DFT results

Calculations on the etch step (*O)3Si(OCH3) + HF(g) + HF(g) → (*O)3SiF + CH3OH(g) + HF(g) (HF replacing OCH3, with a second HF as the proton's relay) on α-cristobalite SiO2(101) with 4.9 OCH3 per nm² (1.63 nm² cell) with HSE06-D3(BJ)//r²SCAN+rVV10 (remark: r2SCAN+rVV10 missed its lab check on barriers) yield a reaction barrier measured from the adsorbed initial state of 1.04 eV, a saddle-point energy relative to the separated-reactant asymptote of 0.11 eV, a reverse barrier height measured from the adsorbed product state of 1.42 eV and an overall E<sub>a</sub> (max. rise from any state to a later one, incl. desorption) of 1.06 eV.